Simulation summary

- Ti2Pd2Sn (R-3m), (0001) surface, 14.2 Å film: GGA-PBEsol E_vac − EF 3.89 eV
- rhombohedral KLi₂As (potassium lithium arsenide) (R3̄m): rev-vdW-DF2 electron effective mass m* 0.16 m0
- Cs2ThCl6 (Fm-3m): HSEsol computed energy band gap 6.51 eV
- cubic V₃Ni intermetallic (Pm3̄n): optB88-vdW density of states within about 0.4 eV of the Fermi energy 1.353 states/eV per atom
- tetragonal VHfTaC₃ (vanadium hafnium tantalum carbide) (I4mm), (100) surface plane, slab thickness = 9.4 Å: mBEEF E_vac − EF 3.86 eV
- tetragonal Zr₃PbO₈ (zirconium lead oxide) (I4̄2m): evGW0@r2SCAN computed width of the largest electronic gap close to EF 3.662 eV, computed energy separation between the highest filled and lowest empty states 3.662 eV
- orthorhombic CaMg₅Ag₂ intermetallic (Immm), (100) surface plane, slab thickness = 5.4 Å: rMS-RPBEl (remark: doubtful) density of states within about 0.2 eV of the Fermi energy 0.461 states/eV per atom
- rhombohedral Ti₇HfC₄N₄ (R3m): PET-OMat-S (machine-learned potential) elastic modulus C44 172.0 GPa, Poisson's ratio (Hill) 0.230